Computed values

SrHg2Sn2 (space group P2_1/m) was studied in PET-OMat-S (machine-learned potential) (remark: without LO-TO splitting), where its top optical phonon equals 144 cm⁻¹.

Co2AuAl4 (space group Imm2) was studied in hybrid DFT (HSE06), where its calculated band gap equals 0.0 eV.

BeCd4Se3Te2 (space group Imm2) was studied in DFT (r2SCAN), where its mean electron mass equals 0.12 electron masses.

Within rev-vdW-DF2, Mn2Cl2BrI (space group R3m) (ε_[0001] = -0.5%, uniaxial) is found to have a hole mass (harmonic mean over directions) of 0.670 m_e, a largest spin moment on one atom of 4.430 μB, an energy relative to the unstrained cell of 0.109 meV/atom and a uniaxial stress, positive in tension of -0.128 GPa.

Within DFT (r2SCAN), Ag2HfS2Se (space group C2/m) (remark: doubtful: it includes the strain energy of another functional's geometry) is found to have an energy of formation of -0.9 eV per atom.

Within DFT (r2SCAN), Nb4Mn2Ir4NiPtAl4 (space group I-42m) is found to have a volume of 15 Å³ per atom.

InAl4AsSb4 (space group Imm2) was studied in GW (G0W0@r²SCAN), where its calculated smallest direct gap equals 1.843 eV.

Within PET-OMat-S (machine-learned potential), wurtzite CdO (ε_[11-20] = +1%, uniaxial) is found to have an energy relative to the unstrained cell of 0.313 meV/atom and a uniaxial stress, positive in tension of 0.567 GPa.

Within r²SCAN+D3(BJ), As (space group Imma) is found to have a density of states within about 0.4 eV of the Fermi level of 0.097 states/eV per atom.

Within DFT-PBEsol, RhGe (space group P63mc) is found to have a density of states within about 0.2 eV of the Fermi level of 0.488 states/eV per atom, a mean Fermi velocity of 6.482 10⁵ m/s and an energy relative to the Pnma structure of 661.2 meV/atom.

Within SCAN+rVV10, wurtzite ZnO (space group P63mc) (-2.4% biaxial strain in the (10-10) plane) is found to have a calculated band gap of 1.1 eV. As measured, unstrained ZnO (P63mc) has a band gap of 3.4 eV (0 K).

Within rVV10, C24H16S2 (space group P21) (remark: without LO-TO splitting) is found to have a top optical phonon of 3105 cm⁻¹.